Calculated properties

r²SCAN ΔSCF on r²SCAN+rVV10 geometries predicts that an O atom (in C3NiO3; bonded to C) of the adsorbed product of the step Ni(CO)4 → Ni(CO)3* + CO* on bare W(110) (coverage 0.88 per nm²) (remark: its lab check passed, but had no case like this; the product may have lower forms; a charge-transfer final state, so the main line may lie higher) has a binding energy of the O 1s photoemission line (zero at the Fermi level, calibrated using one measured line) of 532.65 eV.
HSE06 ΔSCF on r²SCAN+rVV10 geometries predicts that a surface O atom (bonded to 2 Hf, and to Hf of the adsorbate; accepting an H bond from O; 0.2 Å below the adsorbate-free surface's top heavy atom) beside intact adsorbed HfCp(NMe2)3 on hydroxylated monoclinic HfO2(001), with 7.6 bridging OH per nm² (coverage 0.95 per nm²) (remark: its lab check passed, but had no case like this; partly dissociated, with a bond stretched by over 18%; at best metastable, as a reacted form is lower) has an O 1s binding energy (referenced to the vacuum level of the adsorbate-free surface, calibrated to one measured line) of 535.23 eV and a ΔE_B(O 1s) relative to the substrate line of -0.08 eV.
r²SCAN ΔSCF on r²SCAN+rVV10 geometries predicts that a surface O atom (bonded to 3 Al, and to Ti of the adsorbate; 0.5 Å below the adsorbate-free surface's top heavy atom) beside intact adsorbed TiCl4 on bare amorphous Al2O3 (coverage 0.90 per nm²) (remark: its lab check passed, but had no case like this; one small patch, and a learned potential made the glass; at best metastable, as a reacted form is lower) has an O 1s binding energy (referenced to the vacuum level of the adsorbate-free surface, calibrated to one measured line) of 536.96 eV, a ΔE_B(O 1s) relative to the substrate line of 0.09 eV, a ΔBE_initial(O 1s) vs. substrate peak of 0.56 eV and a screening component of the substrate-referenced oxygen 1s binding-energy shift of -0.47 eV.
PBEsol ΔSCF on r²SCAN+rVV10 geometries gives a surface O atom (bonded to Ge, and to Al of the adsorbate; 0.1 Å above the adsorbate-free surface's top heavy atom) beside the adsorbed product of the step O-H* + AlCl3 → O-AlCl2* + HCl on (2×1)-reconstructed Ge(100) surface with one Ge–OH and one Ge–H per dimer, all Ge–OH on the same side of the row (surface coverage 0.78 nm⁻²) (remark: its lab check passed, but had no case like this; the product may have lower forms) an O 1s binding energy (referenced to the vacuum level of the adsorbate-free surface, calibrated to one measured line) of 534.74 eV.
r²SCAN ΔSCF on r²SCAN+rVV10 geometries predicts that a surface O atom (bonded to 3 Cu, and to B of the adsorbate; 0.1 Å below the adsorbate-free surface's top heavy atom) beside reacted B2H6 (rearranged) on clean Cu2O(111) slab (surface coverage 0.81 nm⁻²) (remark: its lab check passed, but had no case like this; another termination may be more stable; the surface is metastable, as it has a lower form; includes a rearrangement of the slab; other products may be lower) has an O 1s binding energy (referenced to the vacuum level of the adsorbate-free surface, calibrated to one measured line) of 536.89 eV, a ΔE_B(O 1s) relative to the substrate line of 1.16 eV, a ΔBE_initial(O 1s) vs. substrate peak of 0.43 eV and a screening component of the substrate-referenced oxygen 1s binding-energy shift of 0.73 eV.
r²SCAN ΔSCF predicts that an added O atom (bonded to 2 Al at 1.86 to 1.91 Å and 1 Ti at 1.97 Å; 1.9 Å into the amorphous Al2O3 from the electrode's outer plane) at interstitial O (1.9 Å into the amorphous Al2O3 from the electrode's outer plane) in a stack of a-Al2O3 between two TiN(001) contacts (remark: atoms' shifts narrowly missed their lab check; one small model of the interface; the stack has a lower, rebuilt form; includes a wider rearrangement of the stack; the oxide's binding energies are probably too high) has an O 1s CEBE (zero at E_F, scale calibrated to one measured line) of 530.58 eV.
HSE06 ΔSCF on r²SCAN+rVV10 geometries predicts that a surface O atom (bonded to 2 Zr, and to O of the adsorbate; 0.1 Å above the adsorbate-free surface's top heavy atom) beside intact adsorbed O3 on bare (-111) surface of monoclinic ZrO2 (surface coverage 0.75 nm⁻²) (remark: its lab check passed, but had no case like this; less sure, as electrons probably drifted into a level that the hole pulls down) has an O 1s binding energy (referenced to the vacuum level of the adsorbate-free surface, calibrated to one measured line) of 537.44 eV and a ΔE_B(O 1s) relative to the substrate line of 2.26 eV.
RPBE ΔSCF on r²SCAN+rVV10 geometries gives an O atom (bonded to H and C, and to Pd of the surface) of intact adsorbed iPrOH on bare Pd(111) surface (surface coverage 0.95 nm⁻²) a binding energy of the O 1s photoemission line (zero at the Fermi level, calibrated using one measured line) of 532.33 eV.
PBEsol ΔSCF on r²SCAN+rVV10 geometries gives an O atom (bonded to S) of intact adsorbed SOCl2 on 0.25 ML O(fcc)/Ir(111)-(2×2) (surface coverage 0.98 nm⁻²) (remark: at best metastable, as a reacted form is lower) a binding energy of the O 1s photoemission line (zero at the Fermi level, calibrated using one measured line) of 530.84 eV.
HSE06 ΔSCF on r²SCAN+rVV10 geometries predicts that a surface O atom (bonded to H and Zn, and to Sn of the adsorbate; donating an H bond to O; 0.6 Å above the adsorbate-free surface's top heavy atom) beside the adsorbed product of the step O-H* + Sn(tBu)(NMe2)3 → O-Sn(tBu)(NMe2)2* + HNMe2 on hydroxylated wurtzite ZnO(0001) (5.6 bridging OH/nm²) (surface coverage 0.92 nm⁻²) (remark: its lab check passed, but had no case like this; the slab has an unscreened polarization field; the slab's own field lowers the top's lines by roughly 0.2 eV against the substrate's; the product may have lower forms) has an O 1s binding energy (referenced to the vacuum level of the adsorbate-free surface, calibrated to one measured line) of 534.29 eV and a ΔE_B(O 1s) relative to the substrate line of 1.17 eV.
HSE06 ΔSCF on r²SCAN+rVV10 geometries gives a surface O atom (bonded to H and Si, and to Sn of the adsorbate; donating an H bond to O; level with the adsorbate-free surface's top heavy atom) beside intact adsorbed SnCl4 on (2×1)-reconstructed Si(100) surface with one Si–OH and one Si–H per dimer, all Si–OH on the same side of the row (surface coverage 0.85 nm⁻²) (remark: its lab check passed, but had no case like this; the surface is metastable, as it has a lower form; at best metastable, as a reacted form is lower) an O 1s binding energy (referenced to the vacuum level of the adsorbate-free surface, calibrated to one measured line) of 537.18 eV.
PBEsol ΔSCF on r²SCAN geometries predicts that an O atom (bonded to 1 H at 0.97 Å, 1 Ti at 2.06 Å and 1 Ta at 2.13 Å; bonded to the added H; 2.0 Å into the amorphous Ta2O5 from the electrode's outer plane) at interstitial H (2.4 Å into the amorphous Ta2O5 from the electrode's outer plane) in a stack of TiN(001)–amorphous Ta2O5–TiN(001) junction with O added at an areal density of 5.2 nm⁻² (remark: atoms' shifts narrowly missed their lab check; one small model of the interface; the oxide's binding energies are probably too high) has an O 1s CEBE (zero at E_F, scale calibrated to one measured line) of 531.57 eV.